HfCrP, (001) surface slab, roughly 8 Å in thickness, outermost Hf sites occupied by Nb; mBEEF (remark: doubtful); calculated VBM–CBM gap 0.00 eV
HfZrTiPtAu2Al3 [Pm]; LAK; calculated VBM–CBM gap 0.00 eV